{"compound": "rock-salt cesium fluoride", "space_group": "Fm-3m", "method": "DD-r2SCANH with spin-orbit coupling", "energy by which the lowest direct gap exceeds the band gap with the DD-r2SCANH functional [eV]": 0.05}
{"compound": "tetragonal Rb2PdS6 (rubidium palladium sulfide)", "space_group": "P42/m", "method": "DD-r2SCANH with spin-orbit coupling", "energy by which the lowest direct gap exceeds the band gap with the DD-r2SCANH functional [eV]": 0.35}